* L12 Cu3Au [Pm-3m], (111) surface: the study of adsorption in BEEF-vdW (on RPBE's structures) Bayesian error estimate σ for the adsorption energy of sulfur (BEEF-vdW) 0.17 eV
* Si(CN2)2 [Pn-3m], (111) surface: DFT-r2SCAN E$_{surf}$ 0.93 J/m²
* Er2Zr3Sn4 [P63/mcm], (11-22) surface: DFT-r2SCAN E$_{surf}$ 1.09 J/m²
* TaSc$_{4}$N$_{5}$ [C2/m, no. 12]: r²SCAN+rVV10 shear modulus 187 GPa, tensile modulus 447 GPa
* SnCa$_{3}$Se$_{4}$ [R-3m, no. 166]: r²SCAN+rVV10 incompressibility 54 GPa
* Ba3BiN [P63/mmc]: DFT-HSE06 calculated direct gap E$_{g}$^dir 1.45 eV, calculated fundamental gap including spin–orbit effects 1.02 eV
* ZrHfAs [Pnnm, no. 58]: DFT-r2SCAN shear modulus 74 GPa, tensile modulus 189 GPa
* InCaF$_{5}$ [C2/c, no. 15], (1 1 -2) facet: the study of adsorption in HSE06 (starting from r²SCAN's structures) CO adsorption energy (HSE06) -0.349 eV
* AlSc$_{3}$O$_{6}$ [R-3, no. 148], ion: Cu, by: interstitial, directions: 1: a learned potential (on structures that it relaxed and DFT didn't) MLFF-predicted migration energy E$_{m}$ of Cu_i along the easiest route 1.406 eV
* InPt [C2/m, no. 12]: revTPSS atomic volume 18.4 Å³/atom
* Zn$_{2}$GeAs$_{4}$ [Pnma, no. 62], (0 0 1) facet: RPBE O adsorption energy (RPBE) 0.92 eV, RPBE E$_{ad}$(CO) -0.02 eV, RPBE-calculated ΔE$_{ads}$(O) − ΔE$_{ads}$(CO) 0.94 eV
* Ag$_{3}$Pd$_{2}$Y$_{3}$ [Cmcm, no. 63]: r²SCAN+rVV10 magnetic moment per atom 0.00 μB per atom